First-principles data

At the HSEsol level, Sm3BiO6 in Ia-3 shows an average volume per atom of 16.1 A^3/atom.
According to r2SCAN, Mg9MnO10 in Cmmm has a magnetization M of 0.00 μ_B/atom.
At the r2SCAN level, Vac_N^{0} in MgBe2Al2N4 in P-3m1 shows a total magnetic moment change ΔM upon vacancy formation of 1 μ_B.
At the PBEsol level, CaYO2 in P4/mmm shows a formation enthalpy of -2.99 eV/atom.
According to r2SCAN+rVV10, K3ScF6 in Ia-3 has an average volume per atom of 18.2 A^3/atom.
At the r2SCAN level, NaSiBO4 in P1 shows a ρ_calc of 2.91 g cm⁻³, an energy relative to competing phases of 13 meV atom⁻¹ and a cohesive energy E_c of 6.04 eV/atom.
At the r2SCAN level, He_i in NaZr6C2 in R-3m shows an E_b of one added He atom of -0.89 eV, a volume occupied by a single inserted He atom of 9.0 Å3 and a He-induced change in net cell magnetic moment (one atom added) of -0.47 μ_B.
At the r2SCAN level, La2MnNbO6 in P21/c shows a maximum local magnetic moment of 4.09 μ_B, a volume magnetization μ_0M of 0.35 T and an energy advantage of parallel spin alignment over the best alternative arrangement of 20 meV per magnetic atom.